Computed values

Q: What does r2SCAN with HSE06 band edges give for the B_i defect in ZnSe (dopant-favourable growth limit, μ_B − μ_B(elemental) = 0 eV) (remark: a lower state may be missing; not checked against measurements)?
A: The E_form at the VBM (q = +2) is 2.60 eV, the E_form at the VBM (q = +1) is 2.85 eV, the E_form at the VBM (q = 0) is 4.53 eV, the E_form at the VBM (q = -1) is 6.73 eV and the defect formation enthalpy with the Fermi energy at midgap is 4.06 eV.